[HISS+SOC] ScHfRuCo in F-43m: average volume per atom = 15.8 Å³ per atom
[LDA] MgGeAs2 in I-42d: E_form = -0.24 eV/atom